* SnZnCdGeO6 (space group R3, no. 146): GGA-PBEsol mixing energy relative to CdZnSn2O6 and CdZnGe2O6 in the R3 structure 14.81 meV per atom